DFT results

formula & symmetry & system & method & remark & result \\
\hline
gas-phase dissociation BH2Me → BH2 + CH3 & - & - & PBE0-D3(BJ)//ωB97X-D3(BJ) & not checked against measurements & bond dissociation energy at 0 K 4.42 eV \\
amorphous In-Ga oxide (In:Ga = 1:5) & - & Ga atom (bonded to 6 O; to 5 O without the defect; 2.38 Å from the defect) at interstitial H (charge -1; as a hydroxyl; nearest metals Ga at 2.4 Å, Ga at 2.4 Å, In at 2.5 Å, In at 2.6 Å and Ga at 3.0 Å) & LAK on r²SCAN geometries & such values missed their lab check; a learned potential made the glass; metals trap two of the electrons, and in HSE06 such forms are almost never as stable as charge +1 & quadrupole coupling C_Q of ⁷¹Ga -15.3 MHz \\
the reaction CCCC* → 2 C2* on Si-terminated NbSi2(10-12) & - & - & harmonic transition-state theory on r²SCAN+rVV10//rev-vdW-DF2 & the same calculation in rev-vdW-DF2 missed its lab check on barriers & log10 of the forward rate constant in s⁻¹ (200 °C) -1.7; log10 of the forward rate constant in s⁻¹ (300 °C) 1.0; log10 of the forward rate constant in s⁻¹ (400 °C) 2.9; log10 of the backward rate constant in s⁻¹ (300 °C, per site at unit coverages) 8.5 \\
gaseous GaH(NMe2)2 & - & name: bis(dimethylamido)hydridogallium & ωB97M-V without VV10//ωB97X-D3(BJ) & - & dipole moment 0.48 D \\
elemental rhodium (Rh) & - & pair made of a monovacancy and substitutional vanadium, at the energy minimum of the migration path & DFT-PBEsol & a rival form or path lies close; this method missed its lab check & lowest principal value of the elastic dipole (positive if it expands the crystal) -10.7 eV; middle principal value of the elastic dipole (positive if it expands the crystal) -10.7 eV; highest principal value of the elastic dipole (positive if it expands the crystal) -10.0 eV \\
reaction Ni(EtCp)2* → Ni(EtCp)* + (EtCp)* on Al/Ni-terminated NiAl(110) & - & - & harmonic transition-state theory on RPBE//rev-vdW-DF2 & the saddle is mainly another motion than the bond's breaking; the reactant is unbound in this method, so this means little & log10 of the forward rate constant in s⁻¹ (200 °C) 1.4; log10 of the forward rate constant in s⁻¹ (300 °C) 3.3; log10 of the forward rate constant in s⁻¹ (400 °C) 4.7 \\
SiMe3(NMe2) adsorbed on AlN(0001), with NH2 on three in four of the top Al atoms and NH3 on the rest & - & not dissociated, surface concentration 1.00E14 cm-2 & r²SCAN+rVV10 & not checked against measurements; the slab has an unscreened polarization field & adsorption energy (negative if bound) -0.62 eV \\
amorphous Ta2O5 with 4.7 OH per nm² & - & tricarbonyl(trimethylenemethane)ruthenium adsorbed on a full inhibitor layer of acetylacetone (enol) (bound by Hacac + OH* → C5H7O2* + H2O; 3.1 per nm²), less one molecule per cell,, 1.27 nm² cell, gas at 10 Pa & transition-state theory on r²SCAN+rVV10 & not checked against measurements; one patch of a glass that a learned potential made; the slab has a lower form; with estimated vibrations & log10 of the equilibrium fractional coverage by the intact molecule, ignoring reactions (250 °C) -6.1 \\
AuCu3-type YIn3 & Pm-3m & - & r²SCAN with spin–orbit coupling & not checked against measurements & electron-phonon coupling constant λ 0.544; transport electron-phonon coupling constant λ_tr 0.547; logarithmic average phonon energy ω_log 11.1 meV \\
bare Mo(110) & - & full inhibitor layer of tris(dimethylamino)(methyl)silane (bound by SiMe(NMe2)3 → SiC5H15N2* + C2H6N*), 1.54 nm² cell, 1.3 molecules per nm² & optB88-vdW//r²SCAN+rVV10 & r2SCAN+rVV10 missed its lab check on layers' densities and losses & mean reaction energy per molecule -3.07 eV; reaction energy of putting back the most weakly held molecule -2.77 eV \\
gas-phase reaction TeH(NEtMe) → Te + HNEtMe & - & - & r²SCAN-D4//PBE0-D3(BJ) & not checked against measurements; the products need a change of spin & activation enthalpy at 298 K (one step) 120.6 kJ/mol \\
Si (Fd-3m) with Pb on 3.12% of the Si sites (1.5×10²¹ cm⁻³) & - & periodic array of neutral dopants, at the undoped r2SCAN lattice, no spin-orbit coupling & HSE06 on r²SCAN geometries & not checked against measurements & dopant scattering potential for electrons (rms matrix element times cell volume, between states 1.15 Å⁻¹ apart and 0.13 eV from the band edge) 31 eV Å³ \\
amorphous HfO2 on amorphous Al2O3 & - & Hf atom (bonded to 8 O at 2.03 to 2.76 Å; 2.3 Å into the amorphous HfO2 from the interface) in a stack & PBEsol ΔSCF on HSE06 geometries & atoms' shifts narrowly missed their lab check; one small model of the interface; the frozen core made Hf's shifts 21% too large in test molecules & core-level Hf 4f binding-energy shift (relative to the mean line inside the amorphous HfO2) 0.38 eV; initial-state part of the Hf 4f shift (relative to the mean line inside the amorphous HfO2) 0.40 eV; final-state (screening) part of the Hf 4f shift (relative to the mean line inside the amorphous HfO2) -0.02 eV \\
amorphous Si3N4 with 4.3 NH2 and 4.3 NH per nm² & - & reaction N-H* + MoO2Cl2 → N-MoO2Cl* + HCl at a full inhibitor layer of dichlorodimethylsilane (bound by SiMe2Cl2 + H* → SiC2H6Cl* + HCl; 2.6 per nm²), less one molecule per cell,, 1.16 nm² cell & optB88-vdW//r²SCAN+rVV10 & not checked against measurements; from a constrained structure, not a true saddle; its edge-sharing tetrahedra may be unusually reactive; one patch of a glass that a learned potential made; the products lie above the transition state; the slab has a lower form & transition-state energy (relative to the separated reactants) -0.60 eV \\
free-standing ($\bar{1}$01) slab of monoclinic (P21/c) Hf$_{0.5}$Zr$_{0.5}$O$_2$ with 8 cation layers & - & cations ordered in alternating Hf and Zr planes, 1 HF per surface, in-plane cell area 35 Å² & r²SCAN+rVV10 & not checked against measurements & effective coordination number in cation layer 1 (counted from the surface, mean of both faces) 5.7; effective coordination number in cation layer 2 (counted from the surface, mean of both faces) 6.7; effective coordination number in cation layer 3 (counted from the surface, mean of both faces) 6.7; effective coordination number in cation layer 4 (counted from the surface, mean of both faces) 6.8 \\
amorphous In-Ga-Zn oxide (In:Ga:Zn = 1:1:2) & - & Zn atom (bonded to 4 O; 3.63 Å from the defect) at interstitial H (charge -1; as a hydroxyl; nearest metals Zn at 2.3 Å, Zn at 2.4 Å, In at 2.5 Å, Ga at 2.6 Å and Ga at 2.8 Å) & DFT-r2SCAN & such values missed their lab check; a learned potential made the glass; it may ionize in a larger cell; metals trap two of the electrons, and in HSE06 such forms are almost never as stable as charge +1; the sign means little, as η is near 1 & quadrupole coupling C_Q of ⁶⁷Zn -34.9 MHz; field-gradient asymmetry η 0.90 \\
amorphous In-Ga-Zn-O (In:Ga:Zn = 1:2:1) & - & Zn atom (bonded to 4 O; 3.40 Å from the defect) at an O vacancy (charge +2; the missing O was bonded to 3 Ga; nearest metals Ga at 2.5 Å, Ga at 2.7 Å, Ga at 3.3 Å, Zn at 3.3 Å and Zn at 3.4 Å) & DFT-r2SCAN & such values missed their lab check; a learned potential made the glass; includes a lasting rearrangement of the glass & quadrupole coupling C_Q of ⁶⁷Zn -30.6 MHz; field-gradient asymmetry η 0.30 \\
amorphous HfO2 with 6.7 OH per nm² & - & bis(ethylcyclopentadienyl)ruthenium adsorbed on a full inhibitor layer of acetic acid (bound by AcOH + OH* → C2H3O2* + H2O; 6.7 per nm²), 1.19 nm² cell & optB88-vdW//r²SCAN+rVV10 & not checked against measurements; one patch of a glass that a learned potential made & molecular adsorption energy (negative if bound) -0.95 eV \\
MgO & Fm-3m & Al on Mg's site, charge +1, atom: Mg with 6 O at 2.09 to 2.26 Å, 4.2 Å from the defect & PBEsol ΔSCF on r²SCAN geometries & such values missed their lab check, which had only other elements; the frozen core may make Mg's shifts 10 to 20% too large & core-level Mg 2p binding-energy shift (relative to the perfect crystal) 0.48 eV \\
additional aluminum atom in the amorphous SrTiO$_3$ matrix & - & in charge state +3, mean value across supercells & PBEsol on r²SCAN geometries & not checked against measurements; a learned potential made the glass; a lower path may be missing & barrier to migrate 10 Å from its lowest site 2.60 eV \\
germanium (Ge) & - & substitutional Ca (CaGe), using elemental reference phases for the atomic chemical potentials & rev-vdW-DF2 with HSE06 band edges & an unsure finite-size correction; not converged with the cell's size; not checked against measurements & formation energy with Fermi level in mid gap 0.88 eV; most stable charge with Fermi level in mid gap -2 e \\
CFCOH(ads) → CFCO(ads) + H(ads) on the Ru(0001) surface & - & - & harmonic transition-state theory on optB88-vdW//rev-vdW-DF2 & the same calculation in rev-vdW-DF2 missed its lab check on barriers & log10 of the forward rate constant in s⁻¹ (200 °C) 2.5; log10 of the forward rate constant in s⁻¹ (300 °C) 4.4; log10 of the forward rate constant in s⁻¹ (400 °C) 5.7; log10 of the backward rate constant in s⁻¹ (300 °C, per site at unit coverages) 1.7; log10 of the reaction probability per collision from the gas (300 °C) 0.0 \\
isolated neutral K–Rh atom pair & - & collision: head-on, energy: CM frame, electronic state: lowest found & scalar-relativistic PBE0 & not checked against measurements & distance of closest approach (at 1000 eV) 0.575 Å; distance of closest approach (at 3000 eV) 0.3927 Å \\
gas-phase reaction TaCl4(acac) → TaCl4 + acac & - & acac: acetylacetonato & a collision-limit estimate on ωB97M(2)//PBE0-D3(BJ) & not checked against measurements & log10 of an upper bound on the high-pressure rate constant in s⁻¹ (200 °C) -25.2; log10 of an upper bound on the high-pressure rate constant in s⁻¹ (300 °C) -17.1; log10 of an upper bound on the high-pressure rate constant in s⁻¹ (400 °C) -11.5 \\